Simulation summary

gaseous RuO2Br2, name: dibromodioxoruthenium
functional: G0W0@ωB97X-D3(BJ)//ωB97X-D3(BJ)
remark: not checked against measurements
binding energy of occupied level 7 counted down from the HOMO, degenerate levels counted once: 13.0 eV
binding energy of occupied level 8 counted down from the HOMO, degenerate levels counted once: 14.7 eV
binding energy of occupied level 9 counted down from the HOMO, degenerate levels counted once: 14.8 eV
binding energy of occupied level 10 counted down from the HOMO, degenerate levels counted once: 16.2 eV
binding energy of occupied level 11 counted down from the HOMO, degenerate levels counted once: 16.5 eV
binding energy of occupied level 12 counted down from the HOMO, degenerate levels counted once: 16.9 eV

ordered Hf0.5Zr0.5O2 [Pc, No. 7], defect pair of a La dopant on a Hf site and a N dopant on an O site, polar orthorhombic phase, Hf and Zr in alternate (001) planes, charge +2, at a 4-fold site of O, C1 symmetry, atom: the defect's N, with 2 O, 1 Hf, 1 Zr and 1 La as neighbours
functional: DFT (r2SCAN)
ωE (stiffest axis, all other atoms clamped): 786 cm-1
middle principal Einstein frequency of the atom with the rest of the lattice held fixed: 682 cm-1
ν̃_E (softest axis, all other atoms fixed): 539 cm-1

interstitial H near the interface of SiO2 on Si(110), 3.0 Å into the amorphous SiO2 from interface 2, bonded to 1 O at charge +1, bonded to 1 Si at charge -1, Fermi level at the VBM of Si, against H2 molecules
functional: HISS
remark: one site in one model; its rebonding leaves an atom further out short of a bond; the H stays a proton, with its electrons on the stack's own atoms; not checked against measurements
formation energy of the defect with charge q = 0: 1.96 eV

alpha-quartz silicon(IV) oxide, Ir dopant on a Si site, net charge -1, spin quantum number 1, approx. C2 local symmetry
functional: DD-PBE0 on HSE06 geometries
net spin magnetization summed over all Ir sites: 1.50 electrons
net spin magnetization summed over all O sites: 0.50 electrons
net spin magnetization summed over all Si sites: 0.00 electrons

product complex for the gas-phase abstraction reaction RhCl3 + GeH3 → RhCl2 + GeH3Cl, calculated as a doublet
functional: PBE0-D3(BJ)//ωB97X-D3(BJ)
remark: not checked against measurements; a ground state's spin is unsure
298 K enthalpy referenced to the isolated reactants: -272.8 kJ/mol

amorphous In-Ga-Zn oxide (In:Ga:Zn = 2:1:1), Zn atom (neighbours O at 1.90, 1.92 and 2.15 Å; H at 1.70 Å; nearest metal In at 2.88 Å; 1.7 Å from the defect) at an O vacancy holding one H (charge -1; as H on metal; the missing O was bonded to 3 In and 1 Zn; nearest metals Zn at 1.7 Å, In at 1.9 Å, In at 2.0 Å, In at 2.4 Å and Ga at 3.7 Å)
functional: HSE06 on r2SCAN geometries
remark: such values missed their lab check; a learned potential made the glass; it may ionize in a larger cell; metals trap two of the electrons, and in HSE06 such forms are almost never as stable as charge +1
⁶⁷Zn quadrupole coupling constant (C_Q): 31.0 MHz
asymmetry parameter of the nuclear quadrupole interaction: 0.70

diffusion of the pair of substitutional W and a vacancy on Si sites along the (113) twin boundary in C54 TiSi2, axes ordered a < b < c
functional: DFT (PBEsol)
remark: not checked against measurements; a lower path may exist
migration barrier along [1-10]: 0.89 eV
migration barrier along the easiest direction, referenced to bulk: -0.19 eV
migration barrier in the easiest direction minus the bulk's, plus the segregation energy: -2.98 eV

clean monoclinic HfO2(-111), reaction NH3 → NH2* + H* (dissociative adsorption), 1.31 nm² surface cell
functional: HSE06-D3(BJ)//r2SCAN+rVV10
computed thin-slab band gap with surface states for the starting surface: 5.62 eV
energy of the slab's highest occupied state with respect to vacuum prior to reaction: -7.55 eV
E_LUMO − E_vac of the slab before reaction: -1.94 eV
computed thin-slab band gap including surface states at the transition state: 5.18 eV
computed band gap Eg of the thin slab with its surface states in the product-adsorbed configuration: 4.82 eV

V_O with added F near the a-HfO2/a-Al2O3 interface, distance from interface 1 into the amorphous Al2O3: 0.9 Å
functional: DFT (r2SCAN)
remark: one site in one model; not checked against measurements
E_bind (> 0 if bound) relative to interstitial F 5.5 Å into amorphous Al2O3, EF at CBM (a-HfO2): -0.36 eV

amorphous In-Zn mixed oxide with a molar In-to-Zn ratio of 1:5, O atom (bonded to 2 In and 3 Zn; 3.96 Å from the defect) at an O vacancy (charge +2; the missing O was bonded to 2 In and 2 Zn; nearest metals In at 2.4 Å, In at 2.5 Å, Zn at 2.6 Å, Zn at 2.6 Å and Zn at 3.4 Å)
functional: DFT (r2SCAN)
remark: such values missed their lab check; a learned potential made the glass
¹⁷O C_Q: -1.03 MHz
asymmetry parameter of the nuclear quadrupole interaction: 0.82

(0001)-oriented β-Si3N4 with 6.0 NH2 and 6.0 NH surface species per nm², band of the Hf-N stretch of NH2 bonded to Hf and N (mixed with the symmetric Hf-N stretch of NH2 bonded to Hf and Si; one mode per cell) at the reacting site after the step N-HfCl3* + N2H4 → N-HfCl2(NHNH2)* + HCl (earlier: HfCl4 binds at N-H and loses Cl as HCl), 1.5 nm² supercell
functional: r2SCAN+rVV10
remark: such values missed their lab check in r2SCAN+rVV10; the product may have lower forms; less sure, as it couples to atoms that were held
harmonic frequency ω: 317 cm-1
harmonic band position after H → D exchange: 290 cm-1

amorphous Zr2Al2O7, one triplet O2 molecule, at one cell's bottleneck, centred 1.18 Å from the nearest atom of the undisturbed glass, closest contact O to Al 1.89 Å
functional: r2SCAN on r2SCAN+rVV10 geometries
remark: not checked against measurements; a learned potential made the glass; bonds of the glass change; the search can miss sites where the gas takes an electron or reacts; for the intact gas, which may also react with the glass; the gas is partly an ion, which semilocal DFT favours; some of the gas's spin passes to the glass; a lower path may be missing
gas permeation barrier, taken as the maximum insertion energy along the easiest path through the glass with respect to the free gas: 5.35 eV
migration barrier from the lowest-energy site to the highest saddle point on the most favorable path through the glass: 3.46 eV